Mn5H2F8 [C2/m, no. 12] by r2SCAN+U -> bulk modulus K 69 GPa
CuTlTeS3 [P213, no. 198] by r2SCAN+rVV10 -> bulk modulus K 14 GPa
BiSe2 [C2/m, no. 12] by r2SCAN+rVV10 -> bulk modulus K 32 GPa
Nb2Hf2Ba3KO12 [P4/mmm, no. 123] by r2SCAN+rVV10 -> bulk modulus K 183 GPa
Na3As [P63/mmc] by r2SCAN -> bulk modulus K 25 GPa; vs measured: bulk modulus = 24.5 GPa (α)
ThPtBi [F-43m] by r2SCAN+rVV10 -> bulk modulus K 107 GPa
W3Fe2O8 [Cc, no. 9] by r2SCAN+U -> bulk modulus K 189 GPa
MoNaF4 [P21/c, no. 14] by r2SCAN -> bulk modulus K 39 GPa
GeSi2O6 [P212121, no. 19] by r2SCAN -> bulk modulus K 17 GPa
InBi [P-6m2] by PBEsol -> bulk modulus K 41 GPa
SnKCs3O4 [P21/c, no. 14] by r2SCAN -> bulk modulus K 33 GPa
Cr2O3 [Pbca, no. 61] by r2SCAN+U -> bulk modulus K 235 GPa; vs measured: Cr2O3 (corundum, R-3c): bulk modulus = 224 GPa